Compound  Space group  Method  Result
Br₂N₂Pb  C2/m, #12  r2SCAN+rVV10 shifted to the HSE06 gap  refractive index at long wavelengths 1.93; electronic permittivity 3.72; refractive index at 589 nm 2.00; birefringence at long wavelengths 0.106; birefringence at 589 nm 0.119; Abbe number 17
NaBa2Cu3O6  Fmmm  r2SCAN meta-GGA  mean Bader basin volume (Na) 7.6 Å³; mean Bader basin volume (Ba) 23.7 Å³; mean Bader basin volume (Cu) 11.4 Å³; mean Bader basin volume (O) 13.9 Å³